Crystal, Case, Method, Result
single gas-phase pair of neutral Cl and Sr atoms, in the lowest electronic state located, scalar-relativistic r²SCAN, energy of the next electron configuration found above the lowest (1 Å apart) 0.91 eV; energy of the next electron configuration found above the lowest (1.1 Å apart) 0.57 eV; energy of the next electron configuration found above the lowest (1.2 Å apart) 0.19 eV; energy of the next electron configuration found above the lowest (1.3 Å apart) 0.28 eV
single gas-phase pair of neutral Co and Cd atoms, in the lowest electronic state located, scalar-relativistic r²SCAN, energy of the next electron configuration found above the lowest (0.4 Å apart) 0.40 eV; energy of the next electron configuration found above the lowest (0.45 Å apart) 0.09 eV; energy of the next electron configuration found above the lowest (0.9 Å apart) 0.55 eV; energy of the next electron configuration found above the lowest (1 Å apart) 0.14 eV; energy of the next electron configuration found above the lowest (1.1 Å apart) 0.06 eV; energy of the next electron configuration found above the lowest (1.2 Å apart) 0.31 eV
single gas-phase pair of neutral Ta and Au atoms, in the lowest electronic state located, scalar-relativistic r²SCAN, energy of the next electron configuration found above the lowest (0.45 Å apart) 0.01 eV; energy of the next electron configuration found above the lowest (0.5 Å apart) 0.78 eV; energy of the next electron configuration found above the lowest (0.6 Å apart) 0.42 eV; energy of the next electron configuration found above the lowest (0.7 Å apart) 0.08 eV; energy of the next electron configuration found above the lowest (0.8 Å apart) 0.22 eV; energy of the next electron configuration found above the lowest (0.9 Å apart) 0.16 eV
single gas-phase pair of neutral Mg and Ta atoms, in the lowest electronic state located, scalar-relativistic r²SCAN, energy of the next electron configuration found above the lowest (1.5 Å apart) 0.30 eV; energy of the next electron configuration found above the lowest (1.6 Å apart) 0.26 eV; energy of the next electron configuration found above the lowest (1.8 Å apart) 0.23 eV; energy of the next electron configuration found above the lowest (2 Å apart) 0.03 eV; energy of the next electron configuration found above the lowest (2.2 Å apart) 0.21 eV; energy of the next electron configuration found above the lowest (2.4 Å apart) 0.19 eV
single gas-phase pair of neutral Ar and Te atoms, in the lowest electronic state located, scalar-relativistic r²SCAN, energy of the next electron configuration found above the lowest (2.4 Å apart) 0.21 eV; energy of the next electron configuration found above the lowest (2.6 Å apart) 0.41 eV; energy of the next electron configuration found above the lowest (2.8 Å apart) 0.64 eV; energy of the next electron configuration found above the lowest (3 Å apart) 0.39 eV; energy of the next electron configuration found above the lowest (3.25 Å apart) 0.21 eV; energy of the next electron configuration found above the lowest (3.5 Å apart) 0.11 eV
single gas-phase pair of neutral Cr and Mo atoms, in the lowest electronic state located, scalar-relativistic r²SCAN, energy of the next electron configuration found above the lowest (1.1 Å apart) 0.93 eV; energy of the next electron configuration found above the lowest (1.2 Å apart) 0.80 eV; energy of the next electron configuration found above the lowest (1.3 Å apart) 0.77 eV; energy of the next electron configuration found above the lowest (1.4 Å apart) 0.83 eV; energy of the next electron configuration found above the lowest (1.5 Å apart) 0.96 eV
an isolated pair of neutral Mg atoms, lowest electronic state found, scalar-relativistic r²SCAN, energy of the next electron configuration found above the lowest (2 Å apart) 0.24 eV; energy of the next electron configuration found above the lowest (2.2 Å apart) 0.09 eV; energy of the next electron configuration found above the lowest (2.4 Å apart) 0.39 eV; energy of the next electron configuration found above the lowest (2.6 Å apart) 0.67 eV; energy of the next electron configuration found above the lowest (2.8 Å apart) 0.93 eV
single gas-phase pair of neutral Co and Sr atoms, in the lowest electronic state located, scalar-relativistic r²SCAN, energy of the next electron configuration found above the lowest (2.2 Å apart) 0.46 eV
an isolated pair of neutral Sc and Ag atoms, lowest electronic state found, scalar-relativistic r²SCAN, energy of the next electron configuration found above the lowest (2.2 Å apart) 0.18 eV; energy of the next electron configuration found above the lowest (2.4 Å apart) 0.19 eV
an isolated pair of neutral Ca and Cd atoms, lowest electronic state found, scalar-relativistic r²SCAN, energy of the next electron configuration found above the lowest (0.45 Å apart) 0.04 eV; energy of the next electron configuration found above the lowest (0.5 Å apart) 0.01 eV; energy of the next electron configuration found above the lowest (0.6 Å apart) 0.05 eV; energy of the next electron configuration found above the lowest (1.3 Å apart) 0.86 eV; energy of the next electron configuration found above the lowest (1.4 Å apart) 0.61 eV; energy of the next electron configuration found above the lowest (1.5 Å apart) 0.42 eV
single gas-phase pair of neutral Ti and Au atoms, in the lowest electronic state located, scalar-relativistic r²SCAN, energy of the next electron configuration found above the lowest (0.35 Å apart) 0.16 eV; energy of the next electron configuration found above the lowest (0.45 Å apart) 0.08 eV; energy of the next electron configuration found above the lowest (0.5 Å apart) 0.25 eV; energy of the next electron configuration found above the lowest (0.7 Å apart) 0.26 eV; energy of the next electron configuration found above the lowest (1 Å apart) 0.11 eV; energy of the next electron configuration found above the lowest (1.1 Å apart) 0.35 eV
single gas-phase pair of neutral As and Ta atoms, in the lowest electronic state located, scalar-relativistic r²SCAN, energy of the next electron configuration found above the lowest (1.5 Å apart) 0.13 eV; energy of the next electron configuration found above the lowest (1.6 Å apart) 0.01 eV; energy of the next electron configuration found above the lowest (1.8 Å apart) 0.05 eV; energy of the next electron configuration found above the lowest (2 Å apart) 0.01 eV; energy of the next electron configuration found above the lowest (2.2 Å apart) 0.05 eV
single gas-phase pair of neutral Sb atoms, in the lowest electronic state located, scalar-relativistic r²SCAN, energy of the next electron configuration found above the lowest (0.6 Å apart) 0.33 eV; energy of the next electron configuration found above the lowest (0.7 Å apart) 0.58 eV; energy of the next electron configuration found above the lowest (0.8 Å apart) 0.26 eV; energy of the next electron configuration found above the lowest (0.9 Å apart) 0.53 eV
single gas-phase pair of neutral Ag and In atoms, in the lowest electronic state located, scalar-relativistic r²SCAN, energy of the next electron configuration found above the lowest (1.3 Å apart) 0.14 eV; energy of the next electron configuration found above the lowest (1.4 Å apart) 0.43 eV; energy of the next electron configuration found above the lowest (1.5 Å apart) 0.25 eV; energy of the next electron configuration found above the lowest (1.6 Å apart) 0.08 eV; energy of the next electron configuration found above the lowest (1.8 Å apart) 0.51 eV; energy of the next electron configuration found above the lowest (2 Å apart) 0.79 eV
an isolated pair of neutral Ni and Cd atoms, lowest electronic state found, scalar-relativistic r²SCAN, energy of the next electron configuration found above the lowest (1.2 Å apart) 0.35 eV; energy of the next electron configuration found above the lowest (1.3 Å apart) 0.77 eV; energy of the next electron configuration found above the lowest (1.4 Å apart) 0.59 eV; energy of the next electron configuration found above the lowest (1.5 Å apart) 0.49 eV; energy of the next electron configuration found above the lowest (1.6 Å apart) 0.39 eV; energy of the next electron configuration found above the lowest (1.8 Å apart) 0.05 eV
single gas-phase pair of neutral Co and Zn atoms, in the lowest electronic state located, scalar-relativistic r²SCAN, energy of the next electron configuration found above the lowest (0.25 Å apart) 0.44 eV; energy of the next electron configuration found above the lowest (0.3 Å apart) 0.53 eV; energy of the next electron configuration found above the lowest (0.8 Å apart) 0.46 eV; energy of the next electron configuration found above the lowest (0.9 Å apart) 0.42 eV; energy of the next electron configuration found above the lowest (1 Å apart) 0.31 eV; energy of the next electron configuration found above the lowest (1.1 Å apart) 0.57 eV